Calculated properties

## bare Cu(111), surface Cu atom (bonded to 9 Cu, and to N of the adsorbate; 0.1 Å above the adsorbate-free surface's top heavy atom) beside intact adsorbed SiH2(NMe2)2, coverage 1.14 per nm²
RPBE ΔSCF on r2SCAN+rVV10 geometries results
remark: its lab check passed, but had no case like this
EB(Cu 2p3/2) (EF = 0, calibrated to one experimental line): 932.59 eV
Cu 2p3/2 relative binding energy (substrate line set to zero): -0.22 eV